hexagonal GeKTl (P-6m2) | PBEsol+D3(BJ) | E_form -0.03 eV atom⁻¹
monoclinic AgGa4InS3Se4Te (Cm) | r²SCAN | E_form -0.64 eV atom⁻¹
rhombohedral BiSb3SeTe5 (R3m) | GGA-PBEsol (remark: doubtful: it includes the strain energy of another functional's geometry) | E_form -0.19 eV atom⁻¹
cubic AuCl3K4 (Pm-3m) | AM05 | E_form -1.44 eV atom⁻¹
ZrAuGa (F-43m) | MS2 | E_form -0.62 eV atom⁻¹
orthorhombic Pb3SrTe4 (Cmmm) | r²SCAN | E_form -0.88 eV atom⁻¹
tetragonal Ag3Co4Ti (I4/mmm) | SOGGA | E_form 0.26 eV atom⁻¹
orthorhombic SiTa (Cmcm) | RPA@r²SCAN | E_form -0.38 eV atom⁻¹
tetragonal CdSeSnTe (P4mm) | HSE | E_form -0.41 eV atom⁻¹
triclinic ordered In1.25Ga0.25Al0.5O3 (P1) | r²SCAN | E_form -2.20 eV atom⁻¹
Ru5Pt (P-62m) | LDA | E_form 0.00 eV atom⁻¹
tetragonal Sc4Y (I4/mmm) | r²SCAN | E_form 0.07 eV atom⁻¹
rhombohedral HfPd3Se5 (R3) | optB86b-vdW (remark: doubtful: it includes the strain energy of another functional's geometry) | E_form -0.40 eV atom⁻¹
orthorhombic AlIrS (Pmn21) | GGA-PBEsol | E_form -0.56 eV atom⁻¹
LiAlSiSe4 (I-4) | GGA-PBEsol | E_form -0.77 eV atom⁻¹
monoclinic As3B3GaP (Cm) | SCAN+rVV10 | E_form -0.10 eV atom⁻¹
cubic CuMgScZn (F-43m) | HSE (remark: doubtful: it includes the strain energy of another functional's geometry) | E_form -0.26 eV atom⁻¹
orthorhombic Al3As5B2 (Imm2) | PET-MAD-S 1.6 (machine-learned potential) | E_form -0.24 eV atom⁻¹
trigonal C5Ta2V2W (P3m1) | r²SCAN | E_form -0.21 eV atom⁻¹
trigonal CoO6P2 (P-31m) | r²SCAN (remark: not the ground state) | E_form -1.93 eV atom⁻¹
monoclinic Ag2HgS3SiTe (Cm) | MACE-MPA-0 (machine-learned potential) | E_form -0.27 eV atom⁻¹
tetragonal O2RbSc (I-42d) | HSE | E_form -2.82 eV atom⁻¹
trigonal CaS3Sr2 (P-3m1) | r²SCAN | E_form -2.45 eV atom⁻¹
Ta3V3N4 (P4mm) | r²SCAN | E_form -1.08 eV atom⁻¹